Calculations on Ca6C32F7 (R3) with r2SCAN meta-GGA yield a total magnetic moment per atom of 0.00 μB per atom.

Calculations on Nb5HfSc6O24 (#2) with r2SCAN meta-GGA yield a shear modulus of elasticity of 63 GPa and a Young modulus of 170 GPa.

With r2SCAN meta-GGA, we obtain for a (112)-oriented surface of SrBa2SiO5 (#140) (remark: perhaps lowered by a distortion) a surface energy of 0.71 J/m^2.

With r2SCAN meta-GGA, we obtain for LuB (#63) a crystallographic density D_x of 9.32 g cm⁻³, an energy relative to competing phases of 108 meV atom⁻¹, an E_coh per atom of 5.73 eV atom⁻¹ and a DOS at the Fermi level of 0.52 per eV per atom.